Ca2RhZn3 (R-3m) | PBEsol+DMFT | long-time d-shell moment in the paramagnet (maximum over sites) 0.053 μB | max. instantaneous d moment 0.987 μB
ZrTi4Co (P4/mmm), tungsten atom occupying a zirconium lattice site, 1 in 4 | PBEsol+DMFT | long-time d-shell moment in the paramagnet (maximum over sites) 0.289 μB | max. instantaneous d moment 1.661 μB